## ScAl₃N₄ in Cm, Auᵢ center
DFT-r2SCAN results
remark: with the framework broken
binding energy of one added Au atom: -6.27 eV